Simulation summary

| Formula | Symmetry | System | Method | Result |
|---|---|---|---|---|
| Hf$_{3}$V$_{2}$S$_{10}$ (hafnium vanadium sulfide) | C2/m | atomically thin sheet, thickness 1 layer | rVV10 | work function 6.2 eV |
| B2 C1 Rh2 Y1 | - | (100)-oriented film, roughly 8 Å in thickness, outermost Rh sites occupied by Pd | HSE06 hybrid DFT | computed band gap 0.0 eV |